First-principles data

Si in Fd-3m, #227, 30° Shockley partial dislocation with an Ag interstitial, Burgers vector 1/6⟨112⟩, line along ⟨110⟩, glide plane (111), core structure: glide set, with its core atoms paired along the line, one defect per 15.4 Å of line by DFT (r2SCAN) → distance from Ag to its nearest atom (at the core, charge +1) 2.68 Å, Löwdin charge of Ag (at the core, charge +1) 0.74 e, distance of its best site from the core's centre (charge +1) 0.9 Å, excess Voronoi volume of its best site in the clean core (charge +1) 3.6 %
Ti in P63/mmc, Ag on Ti's site at the I2 stacking fault on (0001) by DFT (r2SCAN) (remark: this method probably overstates the magnetism) → distance from Ag to its nearest atom (on the site nearest the fault plane) 2.928 Å, distance from Ag to its nearest atom (far from the fault) 2.887 Å, relaxation volume (far from the fault) -0.7 Å³
Co in P6<sub>3</sub>/mmc, #194, Ag substituting for Co at the basal ⟨a⟩ edge dislocation, b = 1/3⟨11-20⟩, ξ ∥ ⟨1-100⟩, gliding on (0001), periodic images of the defect 8.7 Å apart along the line by RPBE → distance from Ag to its nearest atom (in the bulk) 2.59 Å, Löwdin charge of Ag (in the bulk) 0.34 e, Hirshfeld moment of Ag (in the bulk) 0.04 μB